First-principles data

Task: estimate the PBEsol result for Ta2W2Ru (I4/mmm).
Answer: electronic density of states near the Fermi level (within about 0.2 eV) 0.751 states/eV per atom, arithmetic mean of the Voigt and Reuss shear moduli 103.8 GPa, Young's modulus E in the Hill approximation 277.3 GPa, c11 394.8 GPa, c12 256.9 GPa and c13 200.3 GPa